Computed values

## C12H14Cl4N2Pt (P-1)
r2SCAN + SOC results
valence spin splitting: 0.00 meV
valence spin splitting coefficient α: 0.00 eV Å
conduction spin splitting: 0.00 meV
conduction spin splitting coefficient α: 0.00 eV Å

## Bi2InO4Cl (P4/mmm, tetragonal)
r2SCAN + SOC results
valence spin splitting: 0.00 meV
valence spin splitting coefficient α: 0.00 eV Å
conduction spin splitting: 0.00 meV
conduction spin splitting coefficient α: 0.00 eV Å

## ThOI (R-3m, rhombohedral)
r2SCAN+rVV10 results
mean Bader charge (Th): 2.17 e
mean Bader charge (O): -1.44 e
mean Bader charge (I): -0.65 e

## LaCm3(PO4)4 (Cm)
r2SCAN meta-GGA results
electrons per atom (filled shells, Cm 5f): 7.1
band centre from the valence band top (filled shells, Cm 5f): -0.48 eV
electrons per atom (filled shells, P 3p): 1.0
band centre from the valence band top (filled shells, P 3p): -5.41 eV
electrons per atom (filled shells, O 2p): 4.9
band centre from the valence band top (filled shells, O 2p): -3.00 eV